Crystal & Space group & System & Theory & EA [eV] \\
\hline
Ni₃Mo₂O₈(SeO₃) & P1̄ & (010) face, outermost layer Ni₃O₈, subsurface 2 Mo, from the bulk band edges & r2SCAN+U & 3.86 \\
V₄Co₅Sb₅ & I4̄ & (110) face, outermost layer a half layer of Sb, subsurface Co, from the bulk band edges & HSE06 & 3.67 \\
Ba₅Se₄S & Immm & (001) face, outermost layer a half layer of BaSe, subsurface BaSe and BaS, from the bulk band edges & HSE06 & 2.08 \\
bismuth oxysulfide & Pnnm & (010) face, outermost layer a half layer of S, subsurface Bi, from the bulk band edges & HSE06 & 4.38 \\
SrIr₂O₆ & P3̄1m & (101̄1) face, outermost layer 2 O, subsurface Ir, from the bulk band edges & HSE06 & 4.91 \\
Sr3PdIrO6 & C2/c & (110) surface, ending in Pd over O, from the bulk band edges & r2SCAN & 3.59 \\
MnFe(BO₃)₂ & P1̄ & (102) face, outermost layer O, subsurface O and MnFeB₂O₂, from the bulk band edges & r2SCAN+U & 5.91 \\
low-temperature Ru₂Ge₃ & - & (100) face, outermost layer a half layer of Ge, subsurface Ge and Ru, from the bulk band edges & HSE06 & 3.65 \\